First-principles data

According to DFT (r2SCAN), BeSiO3 in Ibam, no. 72 has a high-frequency dielectric constant ε∞ (r2SCAN) of 2.53.